Simulation summary

According to PBE0-D3(BJ)//ωB97X-D3(BJ), the gas-phase dissociative ionization e⁻ + GeCl2(py) → GeCl(py)⁺ + Cl + 2 e⁻ (py: pyridine) (remark: not checked against measurements) has a 0 K thermochemical threshold energy of 9.87 eV.
At the PBE0-D3(BJ)//ωB97X-D3(BJ) level, the gas-phase DEA pathway of MoF3(NH2) with MoF3⁻ as the ionic fragment and NH2 as the neutral fragment (remark: not checked against measurements; a ground state's spin is unsure) shows a 0 K thermochemical threshold energy of 1.67 eV.
According to r²SCAN-D4//ωB97X-D3(BJ), the gas-phase dissociative ionization e⁻ + B(O)Me → BMe + O⁺ + 2 e⁻ (remark: not checked against measurements) has a 0 K thermochemical threshold energy of 23.14 eV.
At the ωB97M-V//ωB97X-D3(BJ) level, the gas-phase ion-pair formation e⁻ + GaCpMe → GaCp⁺ + CH3⁻ + e⁻ (remark: not checked against measurements) shows a 0 K thermochemical threshold energy of 8.34 eV.
At the ωB97M-V//ωB97X-D3(BJ) level, the dissociation of an isolated HfCl(OH)3 molecule into Hf(OH)3 and Cl⁻ upon capture of a free electron (remark: not checked against measurements) shows a 0 K thermochemical threshold energy of 1.83 eV.
At the r²SCAN-D4//ωB97X-D3(BJ) level, the polar dissociation of an isolated ZnCl(OAc) molecule to Zn(OAc)⁺ and Cl⁻ by electron impact (remark: not checked against measurements) shows a 0 K thermochemical threshold energy of 8.92 eV.
According to CCSD(T)//ωB97X-D3(BJ), the reaction OsF(g) + e⁻ → Os⁺(g) + F⁻(g) + e⁻ (remark: not checked against measurements; includes a large, rough spin-orbit shift) has a 0 K thermochemical threshold energy of 9.24 eV.
At the PBE0-D3(BJ)//ωB97X-D3(BJ) level, the reaction RuS(g) + e⁻ → Ru⁺(g) + S⁻(g) + e⁻ (remark: not checked against measurements; includes a large, rough spin-orbit shift; an atom's spin-orbit lowering may be too small) shows a 0 K thermochemical threshold energy of 9.25 eV.
According to PBE0-D3(BJ)//ωB97X-D3(BJ), the gas-phase dissociative electron attachment e⁻ + BF3(OMe2) → BF2(OMe2) + F⁻ (remark: not checked against measurements) has a 0 K thermochemical threshold energy of 3.97 eV.
According to PBE0-D3(BJ)//ωB97X-D3(BJ), the electron-attachment-induced fragmentation of vapor-phase TiCl3(OSiH3) into TiCl2(OSiH3)⁻ and neutral Cl (remark: not checked against measurements) has a 0 K thermochemical threshold energy of 2.29 eV.
At the ωB97M-V//ωB97X-D3(BJ) level, the gas-phase dissociative ionization e⁻ + TaF2 → TaF + F⁺ + 2 e⁻ (remark: not checked against measurements; a ground state's spin is unsure) shows a 0 K thermochemical threshold energy of 23.81 eV.
At the r²SCAN-D4//ωB97X-D3(BJ) level, the reaction PCl(g) + e⁻ → P⁺(g) + Cl⁻(g) + e⁻ (remark: not checked against measurements) shows a 0 K thermochemical threshold energy of 10.55 eV.